DFT results

LAK on r2SCAN geometries run on amorphous In-Ga oxide (In:Ga = 3:1), In atom (bonded to 5 O at 2.04 to 2.31 Å), defect-free, quenched sample 7 (remark: such values missed their lab check, which had only other elements; a learned potential made the glass; the sign means little, as η is near 1) finished: quadrupole coupling C_Q of ¹¹⁵In = -154 MHz
LAK on r2SCAN geometries run on amorphous In-Ga-O with In:Ga = 2:1, Ga atom (bonded to 4 O at 1.82 to 1.95 Å), pristine, quenched model 5 (remark: such values missed their lab check; a learned potential made the glass) finished: quadrupole coupling C_Q of ⁷¹Ga = 22.9 MHz
r2SCAN meta-GGA run on amorphous Ga-Zn-O with Ga:Zn = 1:2, O atom (bonded to 1 Ga and 3 Zn; 2.95 Å from the defect) at interstitial H (charge +1; as a hydroxyl; nearest metals Ga at 2.4 Å, Zn at 2.5 Å, Zn at 2.5 Å, Zn at 2.7 Å and Zn at 2.7 Å) (remark: such values missed their lab check; a learned potential made the glass; includes a lasting rearrangement of the glass) finished: quadrupole coupling C_Q of ¹⁷O = 2.68 MHz, field-gradient asymmetry η = 0.63
r2SCAN+rVV10 run on MoCl5 adsorbed on the clean Pt(111) surface, molecularly adsorbed at 0.94 per nm² finished: deformation energy of the surface = 0.32 eV, deformation energy of the adsorbate = 2.20 eV, interaction energy of the deformed adsorbate and surface = -5.79 eV, nonlocal dispersion term of the adsorption energy = -0.94 eV, zero-point energy change on adsorption = 0.01 eV, highest harmonic wavenumber of the adsorbate = 367 cm-1
r2SCAN with a full core hole run on amorphous Ga-Zn-O with Ga:Zn = 1:1, O atom (neighbours Ga at 1.84 Å (which has 4 O), Ga at 1.85 Å (4 O), Ga at 2.01 Å (5 O)), quenched structure 4, no defects, broadening of 1 eV, energy axis shifted so the ZnO peak matches experiment (remark: such values missed their lab check; a learned potential made the glass) finished: onset of the O K-edge absorption (where the cross-section reaches 0.25 Mb) = 532.98 eV, centroid of the O K-edge absorption (over 528 to 548 eV) = 538.74 eV, peak energy of the O K-edge absorption (1st of 2 peaks) = 535.1 eV, peak energy of the O K-edge absorption (2nd of 2 peaks) = 538.1 eV
HSE06 ΔSCF on r2SCAN geometries run on amorphous In-Ga-Zn-O (In:Ga:Zn = 2:3:1), O atom (neighbours Ga at 1.87 Å (which has 4 O), Ga at 1.88 Å (4 O), Ga at 1.92 Å (4 O); 2.9 Å from the defect) at an O vacancy (charge 0; the missing O was bonded to 1 In and 2 Ga; nearest metals Ga at 1.6 Å, In at 1.7 Å, Ga at 2.8 Å, Ga at 3.2 Å and Ga at 3.6 Å) (remark: not checked against measurements; a learned potential made the glass; includes a lasting rearrangement of the glass) finished: core-level O 1s binding-energy shift (relative to its element's mean in the defect-free film) = 1.30 eV
PBEsol ΔSCF on r2SCAN+rVV10 geometries run on pristine copper (111) substrate, C atom (in C2H6N; bonded to 3 H and N; one of 2 alike) of the adsorbed product of the step Ta(NMe2)5 → Ta(NMe2)4* + NMe2*, coverage = 1.14/nm2 (remark: not checked against measurements; the product may have lower forms; the hole is probably overscreened in this small cell) finished: core-level C 1s binding-energy shift (relative to C bonded to 3 H and N in gaseous Ta(NMe2)5, after adding the adsorbate-free surface's work function) = -0.46 eV
r2SCAN on HSE06 geometries run on diamond cubic Si, substitutional Pt atom adjacent to a substitutional Sb atom, charge 0, spin 1/2, about Cs symmetry, nucleus: Si with 4 Si at 2.35 to 2.37 Å, 5.94 Å from the atom with the most spin, mean of 2 alike finished: net spin on the atom (in its Voronoi cell) = 0.022 electrons
B2GP-PLYP-D3(BJ)//ωB97X-D3(BJ) run on the gas-phase dissociative ionization e⁻ + V(NtBu)Cl3 → VCl3 + NtBu⁺ (rearranged) + 2 e⁻ (remark: not checked against measurements; the double hybrid and the other functionals disagree) finished: thermochemical threshold energy at 0 K = 11.24 eV
r2SCAN molecular dynamics run on aluminum (111) (clean starting surface, added oxygen coverage 7.3 nm⁻²), recoil ejection of AlO from the surface, outward-normal kick to the whole AlO group incl. shared ligands, 8 Al-Al, 1 Al-O and 2 O-Al bonds to the surface, Al 0.70 Å below the highest atom, 0.83 nm² cell, 0 K, single trajectory at 11.66 eV recoil, departing fragment = kicked atoms plus ligands still attached, minus any that broke away finished: force pulling the departing fragment back (at 72.67 fs) = 3.01 eV/Å, force pulling the departing fragment back (at 96.2 fs) = -1.20 eV/Å, force pulling the departing fragment back (at 123.93 fs) = 1.56 eV/Å, force pulling the departing fragment back (at 159.97 fs) = 2.41 eV/Å
HSE06 (partly with r2SCAN force constants) + T-matrix and Boltzmann transport run on wurtzite AlN (P63mc), Co on Al's site, charge +1, 5 unpaired electrons, no free-carrier scattering, 1e20 defects/cm³ (remark: the same calculation in r2SCAN missed its lab check on dopants that give free carriers; the defect's scattering is probably a little low; leaves out scattering by the defect's spin or reorientation) finished: lattice thermal conductivity at 300 K (perpendicular to c) = 194 W/(m K), lattice thermal conductivity at 300 K (along c) = 186 W/(m K)
RPBE run on interstitial O at the Σ3 (111)[1-10] symmetric tilt grain boundary in CsCl-type IrAl, one solute atom per 0.62 nm² (remark: not checked against measurements; the fracture surfaces are metastable) finished: Rice-Wang change in the work of separation per solute atom (negative if embrittling) (solute at its most stable site on either fracture surface) = -1.06 eV